First-principles data

melt-quenched amorphous InGaZnO4 (quench rate 3 K/ps), In atom (bonded to 6 O; 2.86 Å from the defect) at interstitial H (charge +1; as a hydroxyl; nearest metals Ga at 2.4 Å, Zn at 2.5 Å, In at 2.9 Å, Zn at 3.0 Å and Ga at 3.3 Å)
functional: r²SCAN
remark: not checked against measurements; a learned potential made the glass; without the cell's charged background, about 0.2 eV higher per unit of positive charge; with the core hole its sign may differ
initial-state In 1s binding-energy shift (relative to its element's mean in the defect-free film): -0.06 eV
initial-state In 1s binding-energy shift (relative to the same atom without the defect): 0.17 eV

amorphous In-Ga-Zn oxide (In:Ga:Zn = 4:1:1), In atom (bonded to 6 O; to 5 O without the defect; 2.66 Å from the defect) at an O vacancy (charge +2; the missing O was bonded to 2 In and 1 Ga; nearest metals In at 2.0 Å, Ga at 2.1 Å, In at 2.7 Å, Zn at 3.1 Å and Ga at 3.1 Å)
functional: r²SCAN
remark: not checked against measurements; a learned potential made the glass; without the cell's charged background, about 0.2 eV higher per unit of positive charge; with the core hole its sign may differ
initial-state In 1s binding-energy shift (relative to its element's mean in the defect-free film): 0.49 eV
initial-state In 1s binding-energy shift (relative to the same atom without the defect): 0.22 eV

amorphous 3:1:1 indium-gallium-zinc oxide, In atom (bonded to 6 O; 3.90 Å from the defect) at interstitial H (charge -1; as a hydroxyl; nearest metals Ga at 2.4 Å, Zn at 2.5 Å, In at 2.6 Å, In at 2.8 Å and In at 2.9 Å)
functional: r²SCAN
remark: not checked against measurements; a learned potential made the glass; it may ionize in a larger cell; metals trap two of the electrons, and in HSE06 such forms are almost never as stable as charge +1; includes a lasting rearrangement of the glass; without the cell's charged background, about 0.2 eV higher per unit of positive charge; with the core hole its sign may differ
initial-state In 1s binding-energy shift (relative to its element's mean in the defect-free film): 0.03 eV
initial-state In 1s binding-energy shift (relative to the same atom without the defect): -0.04 eV

amorphous In2O3, In atom (bonded to 5 O; to 6 O without the defect; 3.93 Å from the defect) at an O vacancy (charge +2; the missing O was bonded to 4 In; nearest metals In at 2.1 Å, In at 2.3 Å, In at 2.6 Å, In at 2.7 Å and In at 3.3 Å)
functional: r²SCAN
remark: not checked against measurements; a learned potential made the glass; without the cell's charged background, about 0.2 eV higher per unit of positive charge; with the core hole its sign may differ
initial-state In 1s binding-energy shift (relative to its element's mean in the defect-free film): -0.05 eV
initial-state In 1s binding-energy shift (relative to the same atom without the defect): -0.10 eV

amorphous 1:1:2 indium-gallium-zinc oxide, In atom (bonded to 6 O; 3.66 Å from the defect) at interstitial H (charge -1; as H on metal; nearest metals Zn at 1.7 Å, Zn at 1.8 Å, Zn at 2.8 Å, Zn at 3.0 Å and In at 3.0 Å)
functional: r²SCAN
remark: not checked against measurements; a learned potential made the glass; usually not the lowest form at this charge; without the cell's charged background, about 0.2 eV higher per unit of positive charge; with the core hole its sign may differ
initial-state In 1s binding-energy shift (relative to its element's mean in the defect-free film): 0.04 eV
initial-state In 1s binding-energy shift (relative to the same atom without the defect): 0.01 eV

amorphous In-Ga-Zn oxide (In:Ga:Zn = 2:3:1), In atom (bonded to 5 O; 3.11 Å from the defect) at interstitial H (charge +1; as a hydroxyl; nearest metals Ga at 2.3 Å, Ga at 2.6 Å, In at 2.6 Å, In at 3.0 Å and Ga at 3.0 Å)
functional: r²SCAN
remark: not checked against measurements; a learned potential made the glass; without the cell's charged background, about 0.2 eV higher per unit of positive charge; with the core hole its sign may differ
initial-state In 1s binding-energy shift (relative to its element's mean in the defect-free film): 0.45 eV
initial-state In 1s binding-energy shift (relative to the same atom without the defect): 0.06 eV

amorphous 2:1:2 indium-gallium-zinc oxide, In atom (bonded to 5 O; 3.74 Å from the defect) at an O vacancy with one H 2.3 Å away (charge -1; as H on metal; the missing O was bonded to 2 In and 1 Zn; the metals nearest to the vacant site are In at 1.6 Å, In at 1.8 Å, Zn at 2.3 Å, Zn at 2.8 Å and Zn at 3.3 Å)
functional: r²SCAN
remark: not checked against measurements; a learned potential made the glass; metals trap two of the electrons, and in HSE06 such forms are almost never as stable as charge +1; without the cell's charged background, about 0.2 eV higher per unit of positive charge; with the core hole its sign may differ
initial-state In 1s binding-energy shift (relative to its element's mean in the defect-free film): 0.23 eV
initial-state In 1s binding-energy shift (relative to the same atom without the defect): 0.07 eV

amorphous In-Ga oxide (In:Ga = 3:1), In atom (bonded to 6 O; 3.96 Å from the defect) at an O vacancy holding two H (charge +2; as one H on metal and a hydroxyl; the missing O was bonded to 3 In and 1 Ga; nearest metals In at 2.1 Å, Ga at 2.2 Å, In at 2.2 Å, In at 2.5 Å and In at 3.4 Å)
functional: r²SCAN
remark: not checked against measurements; a learned potential made the glass; without the cell's charged background, about 0.2 eV higher per unit of positive charge; with the core hole its sign may differ
initial-state In 1s binding-energy shift (relative to its element's mean in the defect-free film): -0.02 eV
initial-state In 1s binding-energy shift (relative to the same atom without the defect): 0.14 eV

amorphous In-Zn oxide (In:Zn = 2:1), In atom (bonded to 5 O; 3.95 Å from the defect) at interstitial H (charge -1; as H on metal; nearest metals Zn at 1.7 Å, In at 2.1 Å, In at 2.2 Å, In at 3.0 Å and In at 3.0 Å)
functional: r²SCAN
remark: not checked against measurements; a learned potential made the glass; usually not the lowest form at this charge; without the cell's charged background, about 0.2 eV higher per unit of positive charge; with the core hole its sign may differ
initial-state In 1s binding-energy shift (relative to its element's mean in the defect-free film): -0.07 eV
initial-state In 1s binding-energy shift (relative to the same atom without the defect): -0.04 eV

amorphous In-Zn-O with In:Zn = 1:3, In atom (bonded to 6 O; 3.23 Å from the defect) at an O vacancy holding two H (charge 0; as two H on metals; the missing O was bonded to 1 In and 3 Zn; nearest metals In at 2.0 Å, Zn at 2.1 Å, Zn at 2.1 Å, Zn at 2.3 Å and In at 3.3 Å)
functional: r²SCAN
remark: not checked against measurements; a learned potential made the glass; with the core hole its sign may differ
initial-state In 1s binding-energy shift (relative to its element's mean in the defect-free film): -0.64 eV
initial-state In 1s binding-energy shift (relative to the same atom without the defect): 0.06 eV

amorphous In-Ga-Zn oxide (In:Ga:Zn = 2:1:3), In atom (with a share of the trapped electrons; neighbours O at 2.14, 2.21, 2.33 and 2.36 Å; nearest metal Ga at 2.86 Å; 1.87 Å from the defect) at an O vacancy holding one H (charge -1; as H on metal; the missing O was bonded to 2 In and 1 Ga; nearest metals In at 1.9 Å, Ga at 1.9 Å, In at 2.4 Å, Zn at 2.6 Å and Zn at 3.3 Å)
functional: r²SCAN
remark: not checked against measurements; a learned potential made the glass; it may ionize in a larger cell; metals trap two of the electrons, and in HSE06 such forms are almost never as stable as charge +1; without the cell's charged background, about 0.2 eV higher per unit of positive charge; with the core hole its sign may differ
initial-state In 1s binding-energy shift (relative to its element's mean in the defect-free film): 0.26 eV
initial-state In 1s binding-energy shift (relative to the same atom without the defect): 0.14 eV

amorphous In-Ga oxide (In:Ga = 1:1), In atom (bonded to 5 O; 3.84 Å from the defect) at an O vacancy (charge +2; the missing O was bonded to 1 In and 2 Ga; nearest metals Ga at 1.8 Å, Ga at 2.3 Å, In at 2.5 Å, In at 3.1 Å and In at 3.4 Å)
functional: r²SCAN
remark: not checked against measurements; a learned potential made the glass; without the cell's charged background, about 0.2 eV higher per unit of positive charge; with the core hole its sign may differ
initial-state In 1s binding-energy shift (relative to its element's mean in the defect-free film): 0.14 eV
initial-state In 1s binding-energy shift (relative to the same atom without the defect): 0.10 eV

amorphous In-Zn-O with In:Zn = 1:1, In atom (bonded to 5 O; 3.85 Å from the defect) at an O vacancy (charge 0; the missing O was bonded to 2 In and 2 Zn; nearest metals In at 1.4 Å, Zn at 1.7 Å, In at 2.6 Å, Zn at 2.7 Å and Zn at 3.0 Å)
functional: r²SCAN
remark: not checked against measurements; a learned potential made the glass; it may ionize in a larger cell; with the core hole its sign may differ
initial-state In 1s binding-energy shift (relative to its element's mean in the defect-free film): 0.18 eV
initial-state In 1s binding-energy shift (relative to the same atom without the defect): -0.03 eV

amorphous In-Zn-O with In:Zn = 5:1, In atom (bonded to 5 O; 3.89 Å from the defect) at an O vacancy (charge +2; the missing O was bonded to 3 In; nearest metals In at 2.3 Å, In at 2.5 Å, In at 3.2 Å, In at 3.6 Å and In at 3.7 Å)
functional: r²SCAN
remark: not checked against measurements; a learned potential made the glass; includes a lasting rearrangement of the glass; without the cell's charged background, about 0.2 eV higher per unit of positive charge; with the core hole its sign may differ
initial-state In 1s binding-energy shift (relative to its element's mean in the defect-free film): -0.12 eV
initial-state In 1s binding-energy shift (relative to the same atom without the defect): -0.10 eV

amorphous 5:1:6 indium-gallium-zinc oxide, In atom (bonded to 4 O; to 5 O without the defect; 2.32 Å from the defect) at an O vacancy with one H 2.7 Å away (charge -1; as H on metal; the missing O was bonded to 1 In, 1 Ga and 1 Zn; the metals nearest to the vacant site are Ga at 1.6 Å, Zn at 1.7 Å, In at 2.3 Å, Zn at 3.2 Å and Zn at 3.7 Å)
functional: r²SCAN
remark: not checked against measurements; a learned potential made the glass; it may ionize in a larger cell; metals trap two of the electrons, and in HSE06 such forms are almost never as stable as charge +1; without the cell's charged background, about 0.2 eV higher per unit of positive charge; with the core hole its sign may differ
initial-state In 1s binding-energy shift (relative to its element's mean in the defect-free film): 0.01 eV
initial-state In 1s binding-energy shift (relative to the same atom without the defect): 0.27 eV

amorphous 3:2:1 indium-gallium-zinc oxide, In atom (bonded to 6 O; 3.92 Å from the defect) at interstitial H (charge -1; as H on metal; nearest metals Zn at 1.8 Å, In at 1.8 Å, In at 2.7 Å, Zn at 3.3 Å and Zn at 3.3 Å)
functional: r²SCAN
remark: not checked against measurements; a learned potential made the glass; usually not the lowest form at this charge; without the cell's charged background, about 0.2 eV higher per unit of positive charge; with the core hole its sign may differ
initial-state In 1s binding-energy shift (relative to its element's mean in the defect-free film): -0.16 eV
initial-state In 1s binding-energy shift (relative to the same atom without the defect): -0.12 eV

amorphous 5:1:3 indium-gallium-zinc oxide, In atom (bonded to 6 O; 3.27 Å from the defect) at interstitial H (charge -1; as H on metal; nearest metals Zn at 1.7 Å, In at 1.9 Å, In at 2.7 Å, In at 3.3 Å and Ga at 3.3 Å)
functional: r²SCAN
remark: not checked against measurements; a learned potential made the glass; usually not the lowest form at this charge; without the cell's charged background, about 0.2 eV higher per unit of positive charge; with the core hole its sign may differ
initial-state In 1s binding-energy shift (relative to its element's mean in the defect-free film): -0.51 eV
initial-state In 1s binding-energy shift (relative to the same atom without the defect): -0.06 eV

amorphous 3:1:2 indium-gallium-zinc oxide, In atom (bonded to 5 O; 3.41 Å from the defect) at an O vacancy with one H 2.8 Å away (charge -1; as H on metal; the missing O was bonded to 1 In, 1 Ga and 2 Zn; the metals nearest to the vacant site are Ga at 1.5 Å, In at 1.8 Å, Zn at 2.7 Å, Zn at 2.9 Å and Zn at 3.0 Å)
functional: r²SCAN
remark: not checked against measurements; a learned potential made the glass; it may ionize in a larger cell; metals trap two of the electrons, and in HSE06 such forms are almost never as stable as charge +1; without the cell's charged background, about 0.2 eV higher per unit of positive charge; with the core hole its sign may differ
initial-state In 1s binding-energy shift (relative to its element's mean in the defect-free film): 0.28 eV
initial-state In 1s binding-energy shift (relative to the same atom without the defect): -0.08 eV

amorphous 10:1:1 indium-gallium-zinc oxide, In atom (bonded to 5 O and 1 H; to 5 O without the defect; 2.20 Å from the defect) at interstitial H (charge -1; as H on metal; nearest metals In at 1.9 Å, In at 2.2 Å, Ga at 2.9 Å, Zn at 2.9 Å and In at 3.1 Å)
functional: r²SCAN
remark: not checked against measurements; a learned potential made the glass; usually not the lowest form at this charge; without the cell's charged background, about 0.2 eV higher per unit of positive charge; with the core hole its sign may differ
initial-state In 1s binding-energy shift (relative to its element's mean in the defect-free film): 0.01 eV
initial-state In 1s binding-energy shift (relative to the same atom without the defect): 0.09 eV

amorphous In-Zn-O with In:Zn = 1:5, In atom (bonded to 4 O; 3.93 Å from the defect) at an O vacancy (charge 0; the missing O was bonded to 2 In and 2 Zn; nearest metals In at 1.2 Å, Zn at 2.0 Å, In at 2.5 Å, Zn at 2.7 Å and Zn at 3.6 Å)
functional: r²SCAN
remark: not checked against measurements; a learned potential made the glass; with the core hole its sign may differ
initial-state In 1s binding-energy shift (relative to its element's mean in the defect-free film): 0.53 eV
initial-state In 1s binding-energy shift (relative to the same atom without the defect): 0.03 eV

amorphous In-Ga-O with In:Ga = 1:2, In atom (bonded to 5 O and 1 H; to 5 O without the defect; 1.96 Å from the defect) at interstitial H (charge -1; as H on metal; nearest metals Ga at 1.8 Å, In at 2.0 Å, In at 2.1 Å, Ga at 3.0 Å and Ga at 3.6 Å)
functional: r²SCAN
remark: not checked against measurements; a learned potential made the glass; usually not the lowest form at this charge; without the cell's charged background, about 0.2 eV higher per unit of positive charge; with the core hole its sign may differ
initial-state In 1s binding-energy shift (relative to its element's mean in the defect-free film): 0.29 eV
initial-state In 1s binding-energy shift (relative to the same atom without the defect): 0.29 eV

amorphous 2:1:1 indium-gallium-zinc oxide, In atom (bonded to 5 O; to 6 O without the defect; 2.69 Å from the defect) at an O vacancy (charge +2; the missing O was bonded to 1 In, 2 Ga and 1 Zn; nearest metals Ga at 2.1 Å, Ga at 2.3 Å, In at 2.7 Å, Ga at 3.0 Å and Zn at 3.0 Å)
functional: r²SCAN
remark: not checked against measurements; a learned potential made the glass; includes a lasting rearrangement of the glass; without the cell's charged background, about 0.2 eV higher per unit of positive charge; with the core hole its sign may differ
initial-state In 1s binding-energy shift (relative to its element's mean in the defect-free film): 0.28 eV
initial-state In 1s binding-energy shift (relative to the same atom without the defect): 0.09 eV

amorphous In-Ga-O with In:Ga = 2:1, In atom (bonded to 6 O; 3.55 Å from the defect) at interstitial H (charge -1; as H on metal; nearest metals Ga at 1.6 Å, In at 2.3 Å, In at 2.9 Å, In at 3.5 Å and In at 3.6 Å)
functional: r²SCAN
remark: not checked against measurements; a learned potential made the glass; usually not the lowest form at this charge; includes a lasting rearrangement of the glass; without the cell's charged background, about 0.2 eV higher per unit of positive charge; with the core hole its sign may differ
initial-state In 1s binding-energy shift (relative to its element's mean in the defect-free film): 0.12 eV
initial-state In 1s binding-energy shift (relative to the same atom without the defect): 0.08 eV

amorphous In-Zn oxide (In:Zn = 1:2), In atom (bonded to 6 O; to 5 O without the defect; 3.86 Å from the defect) at interstitial H (charge -1; as a hydroxyl; nearest metals Zn at 2.5 Å, Zn at 2.5 Å, In at 2.7 Å, In at 2.9 Å and Zn at 3.0 Å)
functional: r²SCAN
remark: not checked against measurements; a learned potential made the glass; it may ionize in a larger cell; metals trap two of the electrons, and in HSE06 such forms are almost never as stable as charge +1; includes a lasting rearrangement of the glass; without the cell's charged background, about 0.2 eV higher per unit of positive charge; with the core hole its sign may differ
initial-state In 1s binding-energy shift (relative to its element's mean in the defect-free film): 0.07 eV
initial-state In 1s binding-energy shift (relative to the same atom without the defect): -0.16 eV